Ce3ONSe2 (C2/m) | r²SCAN | μ_0M 0.22 T
Na2Mn(NH2)4 (P21/c) | r²SCAN | manganese electric field gradient (V_zz) -3.95 ×10²¹ V/m² | Mn-site field-gradient asymmetry parameter 0.62 | size of the Mn NMR quadrupolar coupling C_Q 31.6 MHz | highest ν_NQR(Mn) 8.89 MHz
potassium manganese selenide (KMn5Se8) (C2/m) | r²SCAN | μ_0M 0.74 T | spin polarization ratio at the Fermi level 100 %
Cd2SeS (P-4m2) | r²SCAN+rVV10 | C11 84.5 GPa | C12 37.8 GPa | C13 52.8 GPa | C33 69.0 GPa | C44 22.4 GPa | C66 8.2 GPa